Calculated properties

crystal  symmetry  case  functional  computed electronic band gap [eV]
Sn5MgSe6  C2/m  shear strain of +1.8% between the [100] and [010] directions  DFT-HSE06  0.44